LiNbO3-type lithium tantalate, Er atom occupying a Ta lattice site
functional: r2SCAN
unpaired electrons outside 4f shells (charge +2): 0.0
unpaired electrons outside 4f shells (charge -1): 1
unpaired electrons outside 4f shells (charge -2): 0.0